DFT results

Calculations on CdZn2Se3 in I-4m2 with HSE06@PBE yield a theoretical min. direct gap of 1.911 eV.
With HSE06@PBE, we obtain for Al2GaP2N in I-4m2 a theoretical min. direct gap of 1.205 eV.